At the LDA level, HfTeS (P3m1) shows a volume of 24.3 Å³/atom. At the Boltzmann equation in r2SCAN, with Mg's mass set to 200.6 level, MgHgTe2 (I-42d) (temperature: 300, mass of: Mg, mass: 200.6) shows a share of the lattice thermal conductivity that is tunnelling between modes at 300 K by the Boltzmann equation in r2SCAN, with one element's mass changed of 7.00 %, a share of the heat-carrying phonons' scattering that is by four-phonon collisions at 300 K by the Boltzmann equation in r2SCAN, with one element's mass changed of 35.0 %, a free path beyond which half of the heat is carried at 300 K by the Boltzmann equation in r2SCAN, with one element's mass changed of 41.4 nm, a lattice thermal conductivity along a at 300 K by the Boltzmann equation in r2SCAN, with one element's mass changed of 1.13 W/(m K), a lattice thermal conductivity along b at 300 K by the Boltzmann equation in r2SCAN, with one element's mass changed of 1.13 W/(m K) and a lattice thermal conductivity along c at 300 K by the Boltzmann equation in r2SCAN, with one element's mass changed of 1.18 W/(m K). According to HSE06, Ga2Se5 (I4/m) (wavelength: 248) has a refractive index at 248 nm on HSE06's bands of 2.08 and a birefringence at 248 nm on HSE06's bands of 2.015. According to r2SCAN+D4, Sb₄Cl₁₃F₇ (P1) has a volume of 25.8 Å³/atom. According to r²SCAN, Ta₂Co₃Si(101̄1) (P6₃/mmc) has a surface energy of 2.86 J/m2. According to Boltzmann equation in r2SCAN+U, BaCu₂O₂ (I4₁/amd) has a share of the lattice thermal conductivity that is tunnelling between modes at 300 K by the Boltzmann equation in r2SCAN+U of 10.89 %, a ratio of the best direction's lattice thermal conductivity to the worst's at 300 K by the Boltzmann equation in r2SCAN+U of 1.30, a lattice thermal conductivity in its worst direction at 300 K by the Boltzmann equation in r2SCAN+U of 2.23 W/(m K), a mean width of the phonons, as a share of their frequency, at 300 K by the Boltzmann equation in r2SCAN+U of 4.30 % and a mean lattice thermal conductivity in r2SCAN+U at 300 K of 2.70 W/(m K). At the r²SCAN level, MnCoAl₂(103) (P4/mmm) shows a work function of 4.39 eV. According to r²SCAN, MoSi2-type FeAl₂ (I4/mmm) has a density of 4.81 g/cm³, an energy above competing phases of -21 meV/atom, a cohesive energy of 4.21 eV/atom and a states at Fermi level of 0.01 per eV per atom.